DFT results

| compound | symmetry | method | theoretical electronic band gap [eV] |
|---|---|---|---|
| F8 K2 P1 | C2/m, No. 12 | HSE06 | 4.37 |
| La15Ni8O32 | Cm | HSE06 | 0.00 |
| LaRhGeSi | P21/m | r2SCAN | 0.00 |
| Mo2 S4 V1 | C2/c, No. 15 | r2SCAN | 0.31 |
| Na2 O12 P4 Pb1 | P4/nbm, No. 125 | r2SCAN | 5.63 |
| Cu1 Ga1 Se3 Ti1 | Cmcm, No. 63 | HSE06 | 0.28 |
| Na3Mn2PuS6 | C2/m | HSE06 | 0.00 |
| S6 Sb2 Tl3 Y1 | C2/m, No. 12 | r²SCAN+rVV10 | 1.04 |
| Nb2 Pd1 | Fmmm, No. 69 | r2SCAN | 0.00 |
| C₁₂H₁₃NO₆ | P1̄, No. 2 | HSE06 | 3.68 |
| Li1 N4 Re1 Zn2 | Pmn2₁, No. 31 | HSE06 | 3.01 |
| K3Sb2(NO3)2F7 | C2/m | HSE06 | 4.96 |